With band alignment (HSE06, as a correction to r²SCAN+rVV10), we obtain for orthorhombic NaTbCdTe3(010) [Cmcm] an energy difference EC − E(H⁺/H₂) at pH 7 (HSE06, vacuum scale) of 1.48 eV, a VBM offset below the O₂/H₂O redox level at pH 7 (HSE06) of -0.65 eV and a lesser of the H₂ and O₂ evolution margins in neutral water at the lowest-energy facet with the HSE06 hybrid functional of -0.65 eV.

Calculations on orthorhombic SrNiIn4 [Cmcm] with r2SCAN meta-GGA yield an average surface energy γ_avg of the Wulff particle of 0.79 J/m^2, a Wulff area ratio A_{hkl}/A_total for the dominant form of 35 %, a flatness of the crystal's equilibrium form of 1.03, an elongation of the equilibrium morphology of 1, a Wulff shape sphericity Ψ of 0.95 and an energy of formation of a 5 nm nanocrystal of -0.249 eV per atom.

With HSEsol, we obtain for tetragonal ZnIn2SnP4 [I-42m] a calculated band gap of 1.52 eV.

With r²SCAN+U+rVV10, we obtain for 2H delafossite CuCoO2(10-12) (non-spin-polarized) a γ_surf of 2.36 J/m^2.